Calculated properties

- Ag5Bi2O6 (silver bismuth oxide) (P-31m, no. 162), Cu-on-Ag substitution (3-fold site), sublattice concentration 1/15: vdW-DF2 mean density of states in a window of roughly ±0.4 eV centred on E_F 0.335 states/eV per atom, M_tot per cell 0.002 μ_B, maximum spin magnetic moment on a single atom 0.001 μ_B
- GeHfSiTa3 (C2, no. 5): r2SCAN-L mean density of states in a window of roughly ±0.4 eV centred on E_F 0.554 states/eV per atom